Cd1 Hg1 S5 Zn3 (11-20) surface (#160), 7.8 Å slab
functional: PET-OMat-S (machine-learned potential)
surface energy: 0.26 J/m²

D0a MoNi3 (100) surface, 4.2 Å slab
functional: DFT-r2SCAN
remark: doubtful: it includes the strain energy of another functional's geometry
surface energy: 2.39 J/m²

Ge1 La1 O8 Si1 Ta1 (100) surface (#119), 3.5 Å slab
functional: SevenNet-l3i5+D3(BJ) (machine-learned potential)
surface energy: 1.02 J/m²

wurtzite InN (11-20) surface (#186), 3.6 Å slab
functional: DFT-r2SCAN
surface energy: 1.30 J/m²

In1 N2 Y1 (001) surface (#141), 7.0 Å slab
functional: DFT-PBE
remark: doubtful: it includes the strain energy of another functional's geometry
surface energy: 0.87 J/m²

beta-CoAl (110) surface, 7.9 Å slab
functional: EAM (force field)
surface energy: 2.84 J/m²

Al4 Sr1 (100) surface (#139), 8.8 Å slab
functional: DFT-PBEsol
surface energy: 0.91 J/m²

GeSi3C3Sn (R3m), (11-20) surface, 6.7 Å film
functional: MACE-MPA-0 (machine-learned potential)
surface energy: 1.04 J/m²

As2 Ga3 N1 (100) surface (#119), 3.8 Å slab
functional: PET-OMat-S (machine-learned potential)
surface energy: 0.35 J/m²

Al2 Co1 Ru1 (110) surface (#123), 6.2 Å slab
functional: DFT (LDA)
remark: doubtful: it includes the strain energy of another functional's geometry
surface energy: 2.67 J/m²

C1 Hf2 N1 (110) surface (#123), 9.1 Å slab
functional: DFT-PBEsol
surface energy: 1.77 J/m²

Ba2 Sn1 (010) surface (#62), 8.3 Å slab
functional: MACE-MPA-0 (machine-learned potential)
surface energy: 0.41 J/m²

alpha-Sr2VO4 (001) surface, 19.2 Å slab
functional: DFT-PBE
surface energy: 0.60 J/m²

Hf2 N3 Nb1 (10-10) surface (#164), 8.3 Å slab
functional: PET-OMat-S (machine-learned potential)
surface energy: 2.19 J/m²

potarite (PdHg) (P4/mmm), (110) surface, 10.6 Å film
functional: DFT (LDA)
surface energy: 1.21 J/m²

eta-AuSn4 (001) surface (#68), 13.3 Å slab
functional: DFT-PBE
surface energy: 0.44 J/m²

hexagonal Pd2Si (10-10) surface, 5.7 Å slab
functional: DFT-PBE
surface energy: 1.43 J/m²

Cu4 Pt1 (10-11) surface (#166), 6.7 Å slab
functional: MEAM (force field)
surface energy: 1.43 J/m²

As2 Co1 Ni1 (11-20) surface (#164), 5.4 Å slab
functional: DFT-PBE
surface energy: 1.13 J/m²

CrB-type NbB (001) surface, 9.5 Å slab
functional: MACE-MPA-0 (machine-learned potential)
surface energy: 2.88 J/m²

Pt2 S2 Se1 Te1 (010) surface (#8), 3.8 Å slab
functional: DFT (LDA)
surface energy: 0.79 J/m²

B20 MnSi (001) surface, 6.7 Å slab
functional: BLYP
remark: doubtful: it includes the strain energy of another functional's geometry
surface energy: 1.41 J/m²

Al1 Co2 Nb1 (110) surface (#123), 7.9 Å slab
functional: PW91
remark: doubtful: it includes the strain energy of another functional's geometry
surface energy: 2.29 J/m²

NaCl-type HfC (110) surface, 4.9 Å slab
functional: DFT-PBE
surface energy: 3.67 J/m²
lab value: HfC (phase not stated): mean surface energy 2.13 J/m² (1723 K, multiphase equilibrium)